formula & space group & system & method & remark & result \\
\hline
the gas-phase ion-pair formation e⁻ + Ti(SiMe3)(OMe)3 → Ti(SiMe3)(OMe)2⁺ (rearranged) + OCH3⁻ + e⁻ & - & - & B2GP-PLYP-D3(BJ)//ωB97X-D3(BJ) & not checked against measurements & thermochemical threshold energy at 0 K 8.85 eV \\
bare tetragonal SrTiO3(001), SrO-ended & - & ordered monolayer of the alcohol C10H5F17O (R-OH → RO* + H*, R = 1H,1H,2H,2H-perfluorodecyl, H* on a surface anion), 1.65 molecules per nm², 1 per cell & rev-vdW-DF2 & this kind of calculation missed its lab check; such tilts were far too large & tilt of the tails from the surface normal 72 degrees \\
cation-codoped polar orthorhombic ZrO₂ containing Mg (6.25% of cation sites) and Mo (6.25% of cation sites) & - & stress-free, one quasi-random Zr28Mg2Mo2O64 cell, single domain, axis 1 the long one and 3 along the polarization as counted from fluorite & LDA & not checked against measurements & elastic constant C11 360 GPa; elastic constant C22 369 GPa; elastic constant C33 356 GPa; elastic constant C23 124 GPa; elastic constant C13 111 GPa; elastic constant C12 146 GPa \\
HF-treated Si(111) (starting termination of one H per top Si, uptake of 0.9 HF per nm²) & - & recoil ejection of H from the surface, kick along the outward normal to the H atom, which has 1 H-Si bond to the surface and lies 0.69 Å below the highest atom, 1.15 nm² cell at 0 K & r2SCAN molecular dynamics & this method missed its lab check on differences between elements' cohesive energies & threshold recoil energy 3.55 eV; ratio of the threshold recoil energy to the frozen-atom removal energy 1.03 \\
wurtzite ZnO & No. 186 & N_O–Ga_Zn complex, in its lowest form at each charge & DD-r2SCAN & not checked against measurements & lowest principal value of the elastic dipole (positive if it expands the crystal) (charge 0) -0.5 eV; middle principal value of the elastic dipole (positive if it expands the crystal) (charge 0) -0.3 eV; highest principal value of the elastic dipole (positive if it expands the crystal) (charge 0) -0.2 eV \\
wurtzite GaN & P63mc & Mn on Ga's site next to a vacancy of Ga, charge -3, spin 2, about Cs symmetry, nucleus: Ga with 4 N at 1.87 to 1.97 Å, 3.14 Å from the atom with the most spin, mean of 2 alike & DD-PBE0 on HSE06 geometries & may be spin-contaminated & quadrupole coupling eQVzz/h of ⁶⁹Ga -22.0 MHz; net spin on the atom (in its Voronoi cell) 0.017 electrons \\
hydroxylated α-cristobalite SiO₂(101) (single silanols, 4.9 OH/nm²) & - & band of the bend of OH bonded to Si (mixed with the Si-O stretch of OH bonded to Si; motion of the slab's own bonds; the higher in wavenumber of 2 such; one mode per cell) at the reacting site before the step O-HfCl3* + O → O-HfOCl2* + Cl (earlier: HfCl4 binds at O-H and loses Cl as HCl), 1.6 nm² cell & GGA-PBEsol & not checked against measurements; rough, from few k-points & infrared intensity (per cell, summed over both in-plane directions) 140 km/mol \\
Mo(110)/w-Al₀.₆₇Sc₀.₃₃N(0001)/Mo(110) capacitor in short circuit & - & 8 cation planes thick, ordered alloy with zigzag chains of the rarer cation, bcc Mo strained to fit the film, single domain, with 1/3 O added for each outermost cation at its top interface, polarized away from the top interface & r2SCAN+rVV10 & not checked against measurements; an interface reacted; includes any change in the interface's reconstruction & energy change from the stoichiometric interface (relative to O2 at 0 K, uncorrected) -3.46 eV per O added \\
reaction N₂H₄* + Br* → NH₂NH* + HBr* on Mo(321) precovered with 6.3 Br per nm² & - & 1.11 nm² cell & RPBE//rev-vdW-DF2 & the layer rearranges into a higher form than its reference, and a lower one may exist; it binds differently on the clean surface & energy of the transition state less that on the clean surface, both relative to the gas 1.67 eV \\
elementary step Al(C₂H₅)₃* ⟶ Al(C₂H₅)₂* + C₂H₅* on RuAl(100) (Al termination) precovered with 1.9 PF₃/nm² & - & 1.07 nm² cell & optB88-vdW//rev-vdW-DF2 & the same calculation in rev-vdW-DF2 missed its lab check on clean surfaces' barriers; an adsorbed state may be short-lived; no saddle, and the path may rise further & energy of the proposed path's top above the adsorbed reactant 0.50 eV \\
monoclinic Ga₂O₃ & - & Ti_Ga–Si_Ga complex, charge +1, at a 4-fold site of Ga and a 6-fold site of Ga, Cs symmetry, local vibrational mode: the 2nd highest of 4, mainly a stretch of O-Si & r²SCAN & its lab check passed, but had no case like this & harmonic wavenumber 891 cm-1; harmonic wavenumber (³⁰Si in place of ²⁸Si at the defect's Si) 880 cm-1; harmonic wavenumber (¹⁸O in place of ¹⁶O at an O 1.65 Å from the defect's Si) 874 cm-1 \\
pristine Ir(111) & - & In atom (bonded to 3 Cl, and to Ir of the surface) of intact adsorbed InCl3, coverage 0.98 per nm² & RPBE ΔSCF on r2SCAN+rVV10 geometries & not checked against measurements; at best metastable, as a reacted form is lower & core-level In 3d5/2 binding-energy shift (relative to In bonded to 3 Cl in gaseous InCl3, after adding the adsorbate-free surface's work function) -3.66 eV \\
amorphous InGaZnO₄ with an amorphous SiO₂ overlayer (model #2) & - & In atom (bonded to 1 H at 1.91 Å and 5 O at 2.08 to 2.37 Å; bonded to the added H; 2.6 Å into the amorphous InGaZnO4 from the interface) at an O vacancy with added H (charge +1; 1.0 Å into the amorphous InGaZnO4 from the interface) in a stack & HSE & one small model of the interface; includes a wider rearrangement of the stack & intrinsic-atomic-orbital (IAO) charge of In (ground state) 1.10 e \\
hexagonal La2O3 & P-3m1 & N on O's site next to a vacancy of O, charge 0, spin 1/2, on the O site with 6 La at a mean 2.73 Å and the O site with 4 La at a mean 2.39 Å, about Cs symmetry, nucleus: La with 6 O at 2.30 to 2.73 Å, with the most spin & HSE & - & net spin on the atom (in its Voronoi cell) 0.133 electrons; net s spin on the atom (in its PAW sphere) 0.003 electrons; net p spin on the atom (in its PAW sphere) 0.010 electrons; net d spin on the atom (in its PAW sphere) 0.016 electrons; net f spin on the atom (in its PAW sphere) 0.005 electrons \\
Si at the Σ19 (116)[1-10] symmetric tilt grain boundary in bcc W & - & one solute atom per 0.62 nm² & r²SCAN & not checked against measurements & free-surface segregation energy from a substitutional site in bulk W (negative if bound) (solute at its most stable site on either fracture surface) -2.83 eV \\
homogeneous gas-phase protolytic reaction between BBr₃ and HN(CH₃)₂ producing BBr₂N(CH₃)₂ and HBr & - & - & r2SCAN-D4//ωB97X-D3(BJ) & - & reaction enthalpy at 298 K -76.9 kJ/mol \\
diamond-cubic Ge & Fd-3m & vanadium (V, which isn't a vacancy) on Ge's site, at the measured lattice, charge -1, spin 1, about Td symmetry, nucleus: Ge with 4 Ge at 2.45 Å, 8.0 Å from the atom with the most spin, mean of 12 alike & DD-PBE0 on HSE06 geometries & - & net spin on the atom (in its Voronoi cell) -0.002 electrons \\
Si0.5Ge0.5(100)-(2×1), with one H on each dimer atom & - & Sn atom (in C6H18N3Sn; bonded to 3 N, and to Si of the surface) of the adsorbed product of the step Si-H* + Sn(NMe2)4 → Si-Sn(NMe2)3* + HNMe2, coverage 0.82 per nm² & HSE06 ΔSCF on r2SCAN+rVV10 geometries & not checked against measurements; one random arrangement of the alloy; the product may have lower forms & core-level Sn 3d5/2 binding-energy shift (relative to Sn bonded to 4 N in gaseous Sn(NMe2)4) -1.38 eV \\
gaseous InH(OMe) & - & name: hydrido(methoxo)indium & binary-encounter-Bethe (BEB) theory on G0W0 levels//ωB97X-D3(BJ) & not checked against measurements & total electron-impact ionization cross section at 10 eV 0.263 Å²; total electron-impact ionization cross section at 12 eV 0.866 Å²; total electron-impact ionization cross section at 15 eV 1.95 Å²; total electron-impact ionization cross section at 20 eV 4.02 Å²; total electron-impact ionization cross section at 30 eV 6.85 Å²; total electron-impact ionization cross section at 50 eV 9.41 Å² \\
4H-SiC & No. 186 & F_C–Al_Si complex, 4H polytype, charge +2, on the C site with 4 Si at 1.89 Å and the Si site with 4 C at 1.89 to 1.90 Å & r²SCAN & such values missed their lab check & initial-state Si 2p binding-energy shift from the perfect crystal (one atom 3.0 Å from the defect's centre) 1.75 eV; initial-state C 1s binding-energy shift from the perfect crystal (one atom 3.1 Å from the defect's centre) 0.93 eV; initial-state C 1s binding-energy shift from the perfect crystal (one atom 3.2 Å from the defect's centre) 0.92 eV; initial-state C 1s binding-energy shift from the perfect crystal (one atom 3.3 Å from the defect's centre, the lower in value of 2 sorts there) 1.11 eV; initial-state C 1s binding-energy shift from the perfect crystal (one atom 3.3 Å from the defect's centre, the higher in value of 2 sorts there) 1.18 eV; initial-state C 1s binding-energy shift from the perfect crystal (one atom 3.4 Å from the defect's centre) 1.08 eV \\
interstitial F in amorphous In-Ga oxide (In:Ga = 1:1) & - & at a site where it rests at charge -1 as a fluoride ion, with F bonded to Ga at 2.00 Å, Ga at 2.13 Å, In at 2.31 Å, Fermi level at the conduction band minimum, against ½F2 & HSE & a learned potential made the glass; not checked against measurements; one site in one model; includes a lasting rearrangement of the glass & formation energy (charge -1) -3.08 eV \\
reaction of adsorbed SiF with adsorbed H to form adsorbed HF and adsorbed Si on rhodium (100) & - & - & optB88-vdW//rev-vdW-DF2 & the same calculation in rev-vdW-DF2 missed its lab check & activation barrier from the separately adsorbed reactants 2.19 eV \\
InSb:Si (F-43m, N_Si = 9.0×10²⁰ cm⁻³, 6.25% of Sb sites) & - & periodic array of neutral dopants, at the undoped r2SCAN+rVV10 lattice, no spin-orbit coupling & r²SCAN & not checked against measurements & computed band gap of the undoped host 0.106 eV \\
substitutionally doped 2H-WSe₂ (P63/mmc, Re on W, site fraction 12.5%, N_Re = 2.0×10²¹ cm⁻³) & - & bulk layered crystal, periodic array of neutral dopants, at the undoped r2SCAN+rVV10 lattice, site symmetry mm2, no spin-orbit coupling & r2SCAN on r2SCAN+rVV10 geometries & not checked against measurements; another form is close in energy, and other methods may prefer it; its carriers are neither clearly free nor bound & computed mean energy of the Re d level in the gap (above the valence band edge) 1.05 eV; computed bottom of the Re d level in the gap (above the valence band edge) 0.570 eV; computed top of the Re d level in the gap (above the valence band edge) 1.44 eV; filling of the Re d level in the gap 39 %; share on Re of the Re d level in the gap 38 % \\
wurtzite ZnO doped with 25% Be on the cation sites & - & (0001) film at -1% biaxial strain, one quasi-random Zn36Be12O48 cell, uniform polarization reversal through the layered hexagonal structure & r2SCAN+rVV10 & not checked against measurements & switching barrier 266.8 meV per formula unit; energy of the reversed state relative to the start, with the dopants left in place -3.4 meV per formula unit; spontaneous polarization (half the charge switched along c) 96.7 μC/cm² \\
the reaction Cu(hfac)(cod)* → Cu(CF3C(O)CC(CF3)O)(cod)* + H* on Al-terminated θ-CuAl2(001) precovered with 15.9 Al per nm² & - & 1.83 nm² cell, cod: 1,5-cyclooctadiene, hfac: hexafluoroacetylacetonate & rev-vdW-DF2 & this method missed its lab check on clean surfaces' barriers; the surface itself rearranges; the clean surface was searched harder than the layer; it binds differently on the clean surface & energy of the transition state less that on the clean surface, both relative to the gas 0.61 eV \\
a Si vacancy near the interface of SiO2 on 4H-SiC(1-100) & - & 3.7 Å into the 4H-SiC from interface 1, at a site bonded to 4 C & HISS & one site in one model; the defect moves or rebonds away from this site; the same calculation in HSE06 missed its lab check & transition level above valence band of 4H-SiC (+2/+1) 1.37 eV; transition level above valence band of 4H-SiC (+1/0) 2.28 eV; transition level above valence band of 4H-SiC (0/-1) 2.05 eV \\
ZrCpCl3* + Al(CH₃)₂Cl* → ZrCpCl2* + Al(CH₃)₂Cl₂* over the Al-terminated D0₂₃-ZrAl₃(110) slab & - & - & optB88-vdW//rev-vdW-DF2 & this method puts whole depositions too far uphill & reaction energy (each species adsorbed separately) -0.22 eV \\
amorphous indium zinc oxide with an atomic In:Zn ratio of 5:1 & - & O atom (bonded to 3 In and 1 Zn at 2.04 to 2.39 Å), defect-free, quenched sample 3 & LAK on r2SCAN geometries & such values missed their lab check; a learned potential made the glass & quadrupole coupling C_Q of ¹⁷O 3.48 MHz \\
clean AlSb(110) surface & - & reaction GaCl3(g) → GaCl2* + Cl* (dissociative adsorption; GaCl2 goes to the Sb atom and Cl to the Al atom) at two bonded surface atoms (bare Al and bare Sb), 1.61 nm² cell & rev-vdW-DF2//r2SCAN+rVV10 & not checked against measurements & adsorption energy before reaction (negative if bound) -2.34 eV \\
cation-codoped polar orthorhombic HfO₂ containing Al (6.25% of cation sites) and Mo (3.12% of cation sites) & - & stress-free, one quasi-random Hf29Al2MoO64 cell, single domain, axis 1 the long one and 3 along the polarization as counted from fluorite & GGA-PBEsol & not checked against measurements; uncertain, as one strain is very soft & piezoelectric constant d33 -2.3 pm/V; piezoelectric constant d31 -6.9 pm/V; piezoelectric constant d32 -2.0 pm/V; piezoelectric constant d15 -6.1 pm/V; piezoelectric constant d24 8.7 pm/V \\
ZrSSe(Se-Zr-S)/SnS₂ in AbC BcA stacking, ZrSSe on top and its atoms listed from the bottom & - & sites lettered from the bottom, anions in capitals, strained to a common lattice & HSE06-D3(BJ) on r2SCAN+rVV10 geometries & not checked against measurements & electrostatic potential step (vacuum above minus below) 88.5 mV \\